{"compound": "Bi2BrLaO4", "space_group": "P4/mmm", "system": "keeping the YBi2O4Br lattice", "method": "DFT-HSE06", "theoretical band gap [eV]": 2.12}
{"compound": "AlMg2O8Sc3", "space_group": "R-3m", "method": "DD-r2SCANH", "theoretical band gap [eV]": 7.33}
{"compound": "ordered GaAs0.75Sb0.25", "space_group": "Amm2", "system": "keeping the In4As3Sb lattice", "method": "HSE12s", "theoretical band gap [eV]": 0.00, "lab value": "GaAs0.75Sb0.25 (alloy, F-43m): band gap = 1.08 eV (film, 300 K, photoemission)"}
{"compound": "SSc2", "space_group": "P4/nmm", "method": "WC", "theoretical band gap [eV]": 0.00}
{"compound": "STe5Zn6", "space_group": "Cm", "system": "biaxially strained by -1% in the (001) plane", "method": "rVV10", "theoretical band gap [eV]": 0.71}
{"compound": "C15 Cr2Nb", "system": "biaxially strained by +0.5% in the (001) plane", "method": "DFT-HSE06", "theoretical band gap [eV]": 0.00}
{"compound": "Al2Mn5", "space_group": "C2/m", "system": "at 6 GPa", "method": "r2SCAN+rVV10", "theoretical band gap [eV]": 0.00}
{"compound": "Zn5Zr", "space_group": "Cmmm", "method": "HISS", "theoretical band gap [eV]": 0.00}